Calculated properties

Calculations on an O atom (bonded to 3 Ir of the surface) of adsorbed atomic O on uncovered (111) face of iridium (areal coverage of 0.98 per square nanometer) with r2SCAN+rVV10 yield an adsorbate–surface O–Ir bond length of 2.03 angstrom and a height above the topmost non-hydrogen atom of the adsorbate-free surface of 1.3 angstrom.